Computed values

Sn₃S₂Se₄ [P3m1], uniaxial [0001] strain of -0.5% / SevenNet-l3i5+D3(BJ) (machine-learned potential) / lowest optical phonon at the zone centre (negative if imaginary): 19.99 cm⁻¹
Al₄CuIr₃ [P4/mmm] / HSE06 / density of states within about 0.2 eV of the Fermi level: 0.153 states/eV per atom / shear modulus (Hill average): 118.5 GPa / Young's modulus (Hill average): 299.7 GPa / elastic constant C11: 371.3 GPa / elastic constant C12: 136.8 GPa / elastic constant C13: 151.6 GPa
Si3P4 [Fd-3m] / MS1 / formation energy: 0.03 eV per atom
Hg₄Se₃S [Amm2], -4.5% strain along [010], no Poisson relaxation / r2SCAN / mean distance to the nearest neighbour: 2.566 Å / shortest distance from S to its first shell of neighbours: 2.512 Å / longest distance from S to its first shell of neighbours: 2.606 Å
MgPd5 [Cmmm] / r2SCAN / lowest optical phonon at the zone centre (negative if imaginary): 115.8 cm⁻¹
InTi₃ [I4/mmm] / MACE-MPA-0 (machine-learned potential) / lowest optical phonon at the zone centre (negative if imaginary): 126.5 cm⁻¹
Hg₄Br₃Cl₃I₂ [Fmm2] / PET-OMAD-S+D3(BJ) (machine-learned potential) / formation energy: -0.63 eV per atom
Ag₂CuPd₃O₆ [P2/m] / r2SCAN / lowest optical phonon at the zone centre (negative if imaginary): 86.13 cm⁻¹
PdCoSrBaN [Imma] / LDA / calculated band gap: 0.00 eV
Cd₂N₂SeS₅ [P1] / r2SCAN+D3(BJ) / density of states within about 0.4 eV of the Fermi level: 0.170 states/eV per atom / highest zone-centre vibration of the computed cell: 803.7 cm⁻¹ / energy of mixing from CdNSe3 and CdNS3 in the R-3 structure: -0.748 meV/atom
Ti₂CN [P6₃/mmc] / PBEsol / phonon-limited resistivity at 300 K: 28.9 μΩ cm
Al₇Zr₄B [P6̄m2] / PBEsol (remark: doubtful: the cell and its end members may not have kept one structure) / energy of mixing from ZrB2 and ZrAl2 in the P6/mmm structure: 160.6 meV/atom